{"compound": "bare W(110) surface", "system": "surface W atom (bonded to H and 10 W; level with the adsorbate-free surface's top heavy atom; one of 2 alike) beside the adsorbed product of the step OH* → O* + H* (earlier: OH is adsorbed alone), adsorption density 0.88 nm⁻²", "method": "r²SCAN+rVV10", "remark": "the product may have lower forms", "bond length W-H [Å]": 2.06, "shortest bond length W-W [Å]": 2.65, "longest bond length W-W [Å]": 3.19}